Crystal & Symmetry & Theory & abs. cross section per particle volume (small sphere in water, 400–700 nm) [μm²/μm³] & abs. cross section per particle volume (small sphere in water, 700–1350 nm) [μm²/μm³] \\
\hline
hexagonal AgPt$_3$B & P-6m2, No. 187 & DFT-r2SCAN & 19 & 4.4 \\
orthorhombic CuTiGe & Pnma, No. 62 & DFT-r2SCAN & 13 & 4.4 \\
trigonal barium nitride (Ba$_3$N$_2$) & P-3m1, No. 164 & r²SCAN+rVV10 & 17 & 10 \\
tetragonal GaAg$_2$Mg & P4/mmm, No. 123 & DFT-r2SCAN & 16 & 1.8 \\
orthorhombic Al$_2$ZnAg$_5$ & Pbam, No. 55 & DFT-r2SCAN & 14 & 4.0 \\
rhombohedral La$_8$As$_4$PSe$_3$ & R-3m, No. 166 & r²SCAN+rVV10 & 9.2 & 16 \\
orthorhombic Au$_3$Cu$_2$Pd$_7$ & Fmmm, No. 69 & DFT-r2SCAN & 20 & 4.2 \\
hexagonal GaAuTi & P6$_3$/mmc, No. 194 & DFT-r2SCAN & 13 & 4.8 \\
Y4RhPd2 & R-3m & DFT-r2SCAN & 27 & 7.3 \\
orthorhombic SnY$_4$Te$_3$ & Cmmm, No. 65 & r²SCAN+rVV10 & 17 & 15 \\
rhombohedral PtTa$_2$C & R-3m, No. 166 & DFT-r2SCAN & 14 & 4.8 \\
Ta6RhSn & Pm-3 & DFT-r2SCAN & 12 & 2.8 \\
tetragonal GaIn$_2$Ag & P4/mmm, No. 123 & DFT-r2SCAN & 4.3 & 1.2 \\
cubic AlZnY$_2$ & Fm-3m, No. 225 & DFT-r2SCAN & 13 & 3.3 \\
tetragonal Cu$_2$NbZrGe$_4$ & P4mm, No. 99 & DFT-r2SCAN & 11 & 3.2 \\
tetragonal PdCoSc$_2$ & P4/mmm, No. 123 & DFT-r2SCAN & 19 & 6.7 \\
YCrB4-type AlYbB$_4$ & - & DFT-r2SCAN & 19 & 5.7 \\
hexagonal LaSr$_2$Si$_6$ & P6/mmm, No. 191 & DFT-r2SCAN & 24 & 5.1 \\
skutterudite Os$_4$SrSb$_{12}$ & - & DFT-r2SCAN & 5.7 & 2.6 \\
LaAu5Ga3 & Cmcm & DFT-r2SCAN & 17 & 3.9 \\
monoclinic Sn$_2$Pd$_3$Sr$_2$ & C2/m, No. 12 & DFT-r2SCAN & 22 & 5.6 \\
orthorhombic Ga$_4$Pt$_5$Sr$_2$ & Fmmm, No. 69 & DFT-r2SCAN & 24 & 4.8 \\
trigonal In$_6$ZnMg$_{10}$ & P-31m, No. 162 & DFT-r2SCAN & 7.4 & 1.9 \\
tetragonal Zn$_2$Zr$_2$Mg & P4/mbm, No. 127 & DFT-r2SCAN & 19 & 4.4 \\
cubic Al$_3$Ta$_3$B & Fd-3m, No. 227 & DFT-r2SCAN & 12 & 4.5 \\
orthorhombic AgPd$_2$Ca$_2$ & Immm, No. 71 & DFT-r2SCAN & 25 & 8.7 \\
orthorhombic Ni$_3$Co$_3$Nb$_2$ & Pmmm, No. 47 & DFT-r2SCAN & 6.7 & 1.9 \\
orthorhombic SnGa$_{10}$Ag$_2$ & Fmmm, No. 69 & DFT-r2SCAN & 4.3 & 1.1 \\
Mg6AuZn2 & P-3m1 & DFT-r2SCAN & 7.4 & 1.5 \\
tetragonal Zn$_6$AgMn & P4/mmm, No. 123 & DFT-r2SCAN & 13 & 3.7 \\
trigonal Sc$_2$YP$_3$ & P-3m1, No. 164 & DFT-r2SCAN & 13 & 4.1 \\
Ag2Zn5 & C2/m & DFT-r2SCAN & 9.5 & 2.2 \\